{"formula": "non-crystalline InGaZnO₄ formed by cooling at 3 kelvin per picosecond", "case": "O atom (bonded to 2 In and 2 Ga; 2.75 Å from the defect) at interstitial H (charge -1; as H on metal; nearest metals Ga at 1.7 Å, Zn at 1.8 Å, Ga at 2.5 Å, In at 2.9 Å and In at 3.2 Å)", "xc": "LAK on r2SCAN geometries", "remark": "such values missed their lab check; a learned potential made the glass; usually not the lowest form at this charge", "¹⁷O NMR quadrupolar coupling parameter C_Q [MHz]": -0.98}